Calculated properties

Crystal, Symmetry, Case, Functional, Remark, Result
rhombohedral Zr5C2O3, R-3m, cell parameters taken from Zr5C2N3, PBEsol, -, nearest-neighbor distance averaged over all atoms 2.270 Å; average nearest-neighbor distance at the 6-coordinate O site 2.310 Å
tetragonal CuBiOTe, P4/nmm, "biaxially strained by +1% in the (001) plane, cell otherwise fixed", PBE, -, nearest-neighbor distance averaged over all atoms 2.532 Å; shortest bond length from Bi to its first coordination sphere 2.385 Å; first-shell Bi bond distance (max.) 2.385 Å
rhombohedral ordered SnS0.5Se0.5, R-3m, cell parameters taken from Cd2SSe, PBE, -, nearest-neighbor distance averaged over all atoms 2.790 Å; average nearest-neighbor distance at the 6-coordinate Sn site 2.812 Å
orthorhombic Ru5Si3, Pbam, +2.4% axial strain along [001] at fixed cross-section, LDA, -, nearest-neighbor distance averaged over all atoms 2.424 Å; shortest bond length from Si to its first coordination sphere 2.361 Å; first-shell Si bond distance (max.) 3.076 Å
monoclinic TaNb2C3, P2/m, cell parameters taken from TaNb2N3, r²SCAN, -, nearest-neighbor distance averaged over all atoms 2.198 Å; average nearest-neighbor distance at the 6-coordinate C site 2.205 Å
TaNBr, -, atomically thin sheet, PBE, -, nearest-neighbor distance averaged over all atoms 2.292 Å; distance between the outermost atomic planes 2.772 Å; lattice parameter a 3.302 Å; average nearest-neighbor distance at the 3-coordinate Ta site 2.034 Å
Tl2As2SnS6, P-3, "+2.4% biaxial strain in the (0001) plane, other dimensions held", r²SCAN, -, nearest-neighbor distance averaged over all atoms 2.486 Å; shortest bond length from S to its first coordination sphere 2.267 Å; first-shell S bond distance (max.) 2.267 Å
GeHf2O6, C2, "+3.6% biaxial strain in the (100) plane, other dimensions held", PBE, -, nearest-neighbor distance averaged over all atoms 1.849 Å; shortest bond length from O to its first coordination sphere 1.764 Å; first-shell O bond distance (max.) 1.966 Å
Ag3Pd3Sn2, Pm, on the lattice of Ag3Cu3Sn2, PBEsol, -, nearest-neighbor distance averaged over all atoms 2.722 Å; mean radius of the first coordination shell around the palladium site 2.820 Å
orthorhombic ordered Hf0.25Ti0.75Si2, Imm2, [001]–[010] shear strain: +1.5%, PBE, -, nearest-neighbor distance averaged over all atoms 2.514 Å; shortest bond length from Hf to its first coordination sphere 2.666 Å; first-shell Hf bond distance (max.) 2.902 Å
orthorhombic As3N5, Imm2, cell parameters taken from P3N5, r²SCAN, -, nearest-neighbor distance averaged over all atoms 1.766 Å; mean radius of the first coordination shell around the arsenic site 1.784 Å
rhombohedral CoNi4Si10, R-3m, -3% axial strain along [0001] at fixed cross-section, PBE, -, nearest-neighbor distance averaged over all atoms 2.292 Å; shortest bond length from Ni to its first coordination sphere 2.289 Å; first-shell Ni bond distance (max.) 2.349 Å
cubic TbH2, Fm-3m, "biaxially strained by -2.25% in the (111) plane, cell otherwise fixed", PBEsol, not the ground state, nearest-neighbor distance averaged over all atoms 2.206 Å; shortest bond length from Tb to its first coordination sphere 2.206 Å; first-shell Tb bond distance (max.) 2.220 Å
orthorhombic Sn2PbSi5, Cmm2, "biaxially strained by +2% in the (001) plane, cell otherwise fixed", r²SCAN, -, nearest-neighbor distance averaged over all atoms 2.525 Å; shortest bond length from Pb to its first coordination sphere 2.657 Å; first-shell Pb bond distance (max.) 2.799 Å
tetragonal ordered Hf0.8Zr0.2N, I4/mmm, "biaxially strained by +2% in the (001) plane, cell otherwise fixed", r²SCAN, -, nearest-neighbor distance averaged over all atoms 2.256 Å; shortest bond length from Hf to its first coordination sphere 2.238 Å; first-shell Hf bond distance (max.) 2.307 Å
monoclinic Fe2CoPtB4, Pm, cell parameters taken from Fe2CoNiB4, PBEsol, -, nearest-neighbor distance averaged over all atoms 1.927 Å; average nearest-neighbor distance at the 7-coordinate Pt site 2.188 Å
WMoS2Se2, P3m1, "+4.5% biaxial strain in the (0001) plane, other dimensions held", PBE+D3(BJ), -, nearest-neighbor distance averaged over all atoms 2.483 Å; shortest bond length from Se to its first coordination sphere 2.557 Å; first-shell Se bond distance (max.) 2.562 Å
ScAlO3, I4/mcm, on the lattice of YAlO3, PBEsol, -, nearest-neighbor distance averaged over all atoms 1.959 Å; average nearest-neighbor distance at the 8-coordinate Sc site 2.419 Å
monoclinic LaScF6, P2/m, cell parameters taken from LaLuF6, PBE, -, nearest-neighbor distance averaged over all atoms 2.243 Å; average nearest-neighbor distance at the 8-coordinate Sc site 2.275 Å
Al2NP, P3m1, +2.25% shear strain between [0001] and [1-100], r²SCAN, -, nearest-neighbor distance averaged over all atoms 2.020 Å; shortest bond length from P to its first coordination sphere 2.239 Å; first-shell P bond distance (max.) 2.356 Å
La3AgSnS7, P63, on the lattice of La3AgGeS7, r²SCAN, -, nearest-neighbor distance averaged over all atoms 2.537 Å; average nearest-neighbor distance at the 4-coordinate Sn site 2.384 Å
CaF2-type CoSi2, -, "biaxially strained by +2% in the (001) plane, cell otherwise fixed", PBEsol, -, nearest-neighbor distance averaged over all atoms 2.331 Å; shortest bond length from Si to its first coordination sphere 2.331 Å; first-shell Si bond distance (max.) 2.331 Å
monoclinic Ge2SiN4, Pm, [001]–[010] shear strain: +2.4%, PBEsol, -, nearest-neighbor distance averaged over all atoms 1.785 Å; shortest bond length from N to its first coordination sphere 1.737 Å; first-shell N bond distance (max.) 1.874 Å
monoclinic NbWMo2S8, Cm, +2.4% axial strain along [010] at fixed cross-section, PBE+D3(BJ), -, nearest-neighbor distance averaged over all atoms 2.408 Å; shortest bond length from W to its first coordination sphere 2.390 Å; first-shell W bond distance (max.) 2.422 Å
2H-CuAlO2, P63/mmc, "-4.5% uniaxial strain along [0001], other dimensions held", PBEsol, -, nearest-neighbor distance averaged over all atoms 1.808 Å; shortest bond length from Cu to its first coordination sphere 1.783 Å; first-shell Cu bond distance (max.) 1.783 Å
monoclinic ordered Mg2Hf0.5Zr0.5O4, C2/m, cell parameters taken from Mg4HfTiO8, r²SCAN, -, nearest-neighbor distance averaged over all atoms 1.996 Å; average nearest-neighbor distance at the 6-coordinate Zr site 2.077 Å